{"formula": "low-density amorphous structure of InGaZnO4 at 5.53 grams per cubic centimetre", "case": "O atom (neighbours Ga at 1.98 Å (which has 4 O), Zn at 2.01 Å (4 O), In at 2.09 Å (5 O), Zn at 2.22 Å (5 O); 2.31 Å from the defect) at an O vacancy holding one H (charge -1; as H on metal; the missing O was bonded to 2 In and 1 Ga; nearest metals In at 1.4 Å, In at 2.1 Å, Ga at 2.7 Å, Ga at 3.2 Å and Zn at 3.2 Å)", "xc": "HSE06 on r²SCAN geometries", "remark": "such values missed their lab check; a learned potential made the glass; it may ionize in a larger cell; metals trap two of the electrons, and in HSE06 such forms are almost never as stable as charge +1; the sign means little, as η is near 1", "oxygen-17 quadrupolar coupling C_Q [MHz]": 3.77, "asymmetry parameter of the nuclear quadrupole interaction": 1}